Calculated properties

Task: estimate the a collision-limit estimate on ωB97M-V//PBE0-D3(BJ) result for the gas-phase reaction GaCl2(iPr-amd) → GaCl2 + iPr-amd (iPr-amd: N,N'-diisopropylacetamidinato) (remark: not checked against measurements).
Answer: log10 of an upper bound on the high-pressure rate constant in s⁻¹ at 200 °C -25.1, log10 of an upper bound on the high-pressure rate constant in s⁻¹ at 300 °C -17.1 and log10 of an upper bound on the high-pressure rate constant in s⁻¹ at 400 °C -11.5

Task: estimate the DFT (r2SCAN) result for an O atom (neighbours Zn at 1.95 Å (which has 4 O), Zn at 2.02 Å (3 O), In at 2.08 Å (6 O), Zn at 2.09 Å (5 O); 2.64 Å from the defect) at an O vacancy holding two H (charge 0; as two H on metals; the missing O was bonded to 1 Ga and 3 Zn; nearest metals Ga at 1.8 Å, Zn at 2.0 Å, Zn at 2.2 Å, Zn at 2.2 Å and Ga at 3.0 Å) in amorphous 1:3:2 indium-gallium-zinc oxide (remark: not checked against measurements; a learned potential made the glass; with the core hole its sign may differ).
Answer: O 1s binding energy shift in the initial-state approximation, relative to the O mean in the pristine film -0.09 eV and initial-state O 1s core-level binding energy shift relative to the same atom in the defect-free structure 0.63 eV

Q: What does PBE0-D3(BJ) on r²SCAN+rVV10 geometries give for one He atom in non-crystalline Al2SiO5 (min.-energy site, 1 cell, d(center–nearest atom) = 2.62 Å in pristine glass, min. contact d(He···O) = 2.64 Å) (remark: not checked against measurements; a learned potential made the glass)?
A: The dissolution energy (referenced to the free gas, negative if favorable) is 0.02 eV.

Task: estimate the PBE0-D3(BJ)/SMD//B3LYP-D4 result for Si–N bond rupture upon H2SO4 attack on the silicon nitride model compound Si(OH)3-N(SiH3)2 in aqueous media (microsolvated by 3 additional H2O, c(preassociated etchant) = 1 mol/L, associative path) (remark: this method missed its lab check; the change with temperature is unreliable; ωB97M-V's Si-N barriers are far below those from measured etch rates).
Answer: log10 of the reaction rate per bond in 1/s from the Eyring equation at 80 °C with the preassociated etchant complex at 1 M 4.3 and log10 of the reaction rate per bond in 1/s from the Eyring equation at 160 °C with the preassociated etchant complex at 1 M 4.0

Q: What does G0W0@r²SCAN + r²SCAN+rVV10 relaxation energies give for Ga(Bi) in rhombohedral bismuth telluride (space group R-3m) (remark: a charge may not be stable; spin-orbit coupling matters here, and is left out; not converged with the cell's size; not checked against measurements)?
A: The charge-state transition level (2−/0) referenced to the VBM is 0.69 eV.

Task: estimate the ωB97M-V//ωB97X-D3(BJ) result for the gas-phase dissociation WO2H(OiPr)⁻ → WO2(OiPr) + H⁻ (remark: not checked against measurements).
Answer: dissociation energy at 0 K 3.94 eV

Task: estimate the PBE0-D3(BJ) result for the gas-phase reaction BMe2(hfac) → BMe2 + hfac (hfac: hexafluoroacetylacetonato) (remark: not checked against measurements).
Answer: enthalpy of bond dissociation at 298 K 538.6 kJ mol⁻¹ and molar reaction entropy Δ_rS_m at 298 K and 1 bar 230 J/(mol K)

Task: estimate the r²SCAN on r²SCAN+rVV10 geometries result for one Ar atom in non-crystalline Nb2O5 (min.-energy site, 1 cell, d(center–nearest atom) = 2.89 Å in pristine glass, min. contact d(Ar···O) = 2.95 Å) (remark: not checked against measurements; a learned potential made the glass).
Answer: dissolution energy (referenced to the free gas, negative if favorable) 0.07 eV

Q: What does r²SCAN ΔSCF on r²SCAN+rVV10 geometries give for an Al atom (in C2H6Al; bonded to 2 C, and to 2 O of the surface) of reacted AlMe3 (split into C2H6Al (on Al and O) and CH3 (on Al)) on clean amorphous Al2O3 surface (coverage 0.90 × 10¹⁴ cm⁻²) (remark: its lab check passed, but had no case like this; one small patch, and a learned potential made the glass; other products may be lower)?
A: The Al 2p3/2 relative binding energy (substrate line set to zero) is 0.03 eV, the Al 2p3/2 CLS in the initial-state approximation, relative to the substrate peak is -0.04 eV and the Al 2p3/2 core-level shift from the substrate line (final-state part only) is 0.07 eV.

Task: estimate the r²SCAN+rVV10//rev-vdW-DF2 result for the reaction Al(CH3CH(CH2)CH3)2(Me-amd)* → Al(CH3CH(CH2)CH3)2* + Me-amd* on Al-terminated RuAl(100) (Me-amd: N,N'-dimethylacetamidinate) (remark: this method puts whole depositions too far uphill).
Answer: reaction energy with each species adsorbed separately -0.05 eV

Task: estimate the binary-encounter-Bethe (BEB) theory on Hartree-Fock orbitals with an ωB97M-V threshold result for gaseous SnF2(NH2) (name: amidodifluorotin) (remark: not checked against measurements).
Answer: maximum total ionisation cross section by electron impact 7.32 Å² and electron energy E_max at peak ionization cross section 92 eV

Q: What does rev-vdW-DF2 give for Al–Cl bond scission of AlCl* to Al* + Cl* over Ni(111)?
A: The transition-state Al–Cl bond length for the bond being broken is 2.67 Å, the magnitude of the imaginary frequency at the transition state in the rigid-slab approximation is 53 cm-1, the q_ads(TS), net Bader charge is 0.52 e and the ΔE_ZPE‡ for the forward reaction is -0.02 eV.

Q: What does r²SCAN+rVV10 give for rutile TiO2 with 1 Ti replaced by Mg and 1 oxygen vacancy in a supercell of 8 formula units (lowest-energy config. found, fully strained (101) epi film on MoO2, SG P1) (remark: not checked against measurements; for one orientation of the dopants)?
A: The mean bond distance around Mg is 2.016 Å, the shortest nearest-neighbour bond length at Mg sites is 1.962 Å, the effective coordination number of Mg is 4.9, the maximum displacement of magnesium atoms from their ideal sites is 0.17 Å, the mean bond distance around Ti is 1.937 Å and the shortest nearest-neighbour bond length at Ti sites is 1.718 Å.

Q: What does DFT (r2SCAN) give for an O atom (bonded to 3 In; 3.49 Å from the defect) at an O vacancy (charge +2; the missing O was bonded to 3 In; nearest metals In at 1.9 Å, In at 2.3 Å, In at 2.4 Å, In at 3.1 Å and Ga at 3.2 Å) in a-In-Ga-O (cation ratio In:Ga = 1:1) (remark: such values missed their lab check; a learned potential made the glass)?
A: The ¹⁷O quadrupolar coupling constant C_Q is 5.76 MHz and the quadrupolar asymmetry is 0.26.

Task: estimate the r²SCAN+rVV10 result for single Y atom on free-standing ML 1T-TiS2 with a top-bottom S vacancy pair at the shortest possible separation (where the atom settles on the sheet).
Answer: net atomic charge of Y from Bader analysis 1.92 e, Hirshfeld magnetic moment of Y 0.01 μ_B, total spin moment of the cell 5 μ_B, nearest-neighbour Y–S distance 2.63 Å and nearest-neighbour Y–Ti distance 3.06 Å

Q: What does DFT (r2SCAN) give for Mg-doped wurtzite ZnO with Mg on 16.7% of cation sites (film orientation (0001), +3% biaxial strain, Zn40Mg8O48 simulation cell, one quasi-random structure) (remark: the same calculation in r2SCAN+rVV10 missed its lab check)?
A: The in-plane optical dielectric constant (perpendicular to c) is 4.00 and the optical dielectric constant along the c-axis is 4.00.

Task: estimate the LAK with a full core hole on r²SCAN geometries result for an O atom (neighbours Ga at 1.84 Å (which has 4 O), Zn at 1.94 Å (4 O), Zn at 2.00 Å (4 O), In at 2.41 Å (5 O)) in amorphous In-Ga-Zn oxide (In:Ga:Zn = 1:1:4) (defect-free, quenched sample 3, 1 eV broadening, energy scale calibrated to ZnO's measured peak) (remark: not checked against measurements; a learned potential made the glass).
Answer: O K-edge σ_abs at peak 1 of 2 1.04 Mb and peak absorption cross section at the oxygen K edge (2nd peak out of 2) 0.41 Mb

Q: What does HISS give for an O vacancy with added H near the interface of amorphous HfO2 on amorphous InGaZn4O7 (0.6 Å into the amorphous InGaZn4O7 from interface 1) (remark: one site in one model; one charge is only metastable; the glass itself may hold the carrier; the passivant doesn't stay bonded at the defect; a nearby site is lower; a lower state of another sort isn't counted; includes a wider rearrangement of the stack; its depth differs with its charge; the same calculation in HSE06 missed its lab check)?
A: The E_t − E_v (+3/+1), a-InGaZn4O7 is 3.91 eV.

Q: What does DD-RSH-CAM give for As(N) in cubic boron nitride?
A: The ZPL (e⁻ capture at q = +1) is 5.33 eV, the Franck-Condon shift d_FC for capture of an electron by a center of charge +1 is 0.73 eV, the average vibrational quantum for electron capture by a centre of charge +1 is 137 meV, the Huang–Rhys factor S (lower bound, electron capture, q = +1) is 5.3, the classical NMP barrier (e⁻ capture, initial charge state +1) is 7.26 eV and the vertical emission energy for radiative electron capture by the +1 state is 4.60 eV.

Task: estimate the r²SCAN+rVV10 result for Mg(i) in alpha-germanium selenide (remark: this charge state isn't settled).
Answer: minimum Mg–Se interatomic distance in charge state +2 2.52 Å

Task: estimate the rev-vdW-DF2 result for a 5-layer stack of WSe2 in AbA BcB CbC BcB CbC stacking (sites lettered from the bottom, anions in capitals) (remark: not checked against measurements).
Answer: calculated bandgap energy 1.03 eV

Task: estimate the RPBE//rev-vdW-DF2 result for splitting of chemisorbed Ti(CH3) into adsorbed Ti(CH2) and a hydrogen adatom on Si-terminated C54-type TiSi2(111) (remark: the barrier may be too low, as DFT didn't follow the whole path).
Answer: transition-state energy relative to the adsorbed reactant 1.35 eV

Task: estimate the scalar-relativistic ωB97M-V result for a neutral Se atom interacting with a neutral Pt atom in vacuum (CM-frame energies, classical scattering off the repulsive wall of the lowest electronic state found) (remark: not checked against measurements).
Answer: elastic momentum-transfer cross section Q_m at 100 eV 4.76 Å², elastic momentum-transfer cross section Q_m at 300 eV 3.17 Å², elastic momentum-transfer cross section Q_m at 1000 eV 1.80 Å² and elastic momentum-transfer cross section Q_m at 3000 eV 1.00 Å²

Task: estimate the ωB97X-D3(BJ) result for gaseous MoO2(OOH)Cl.
Answer: μ_tot 2.62 D